Computed values

hydroxylated (101) face of α-cristobalite SiO2 with 4.9 OH nm⁻² present as single silanols, band of the antisymmetric Hf-O stretch of O bonded to two Hf (mixed with the motion of the slab's own bonds; one mode per cell) at the reacting site after the step Hf-O-H* + HfCl4 → Hf-O-HfCl3* + HCl (earlier: HfCl4 binds at O-H and loses Cl as HCl, then H2O replaces the grafted group's Cl with OH, releasing HCl (three times)), in-plane cell area of 1.6 nm²
functional: PBEsol
remark: not checked against measurements; the product may have lower forms; less sure, as it couples to atoms that were held
infrared intensity (per cell, field normal to the surface): 5.0 km/mol

otherwise hydrogen-covered silicon (110) face, band of the symmetric Si-Cl stretch of Cl bonded to Si (mixed with the Si-Si stretch of SiH bonded to two Cl and Si; one mode per cell) at the reacting site after the step SiH2Cl2(g) → SiHCl2* + H* (at two bonded surface atoms (bare Si and bare Si)), in-plane cell area of 1.3 nm²
functional: PBEsol
remark: not checked against measurements; the product may have lower forms; rough, from few k-points
infrared intensity (per cell, summed over both in-plane directions): 2.1 km/mol

(0001)-oriented β-Si3N4 with 6.0 NH2 and 6.0 NH surface species per nm², band of the symmetric N-H stretch of weakly hydrogen-bonded NH2 bonded to Si (7 modes per cell) at the reacting site before the step N-H* + MoF6 → N-MoF5* + HF, in-plane cell area of 1.5 nm²
functional: r2SCAN+rVV10
remark: not checked against measurements
infrared intensity (per cell, field normal to the surface): 0.0 km/mol

hydroxylated α-Al2O3(0001), with 15.3 bridging OH per nm², band of the bend of OH bonded to two Al (the 3rd highest in wavenumber of 3 such; 2 modes per cell) at the reacting site before the step O-H* + O-HfCl3* → (O)2HfCl2* + HCl (earlier: HfCl4 binds at O-H and loses Cl as HCl), 1.4 nm² cell
functional: PBEsol
remark: not checked against measurements; less sure, as it couples to atoms that were held; rough, from few k-points
infrared intensity (per cell, summed over both in-plane directions): 640 km/mol

hydroxylated (-111)-oriented monoclinic HfO2 surface with 2.3 × 10¹⁴ terminal and 2.3 × 10¹⁴ bridging OH per cm², band of the bend of OH bonded to two Hf (the 2nd highest in wavenumber of 3 such; one mode per cell) at the reacting site after the step O-H* + MoO2Cl2 → O-MoO2Cl* + HCl, in-plane cell area of 1.3 nm²
functional: rev-vdW-DF2
remark: not checked against measurements; the product may have lower forms
infrared intensity (per cell, field normal to the surface): 2.3 km/mol

otherwise H-covered Ge(001)-2×1, with its top layer of Si, band of the rock of SiH2 bonded to two Ge (one mode per cell) at the reacting site before the step Cl* + H* → HCl(g) (with both atoms from the first of two neighbouring top atoms that aren't dimerised (SiH-Cl and SiH-H); each site atom also has an outer H), in-plane cell area of 2.6 nm²
functional: PBEsol
remark: not checked against measurements; rough, from few k-points
infrared intensity (per cell, summed over both in-plane directions): 65 km/mol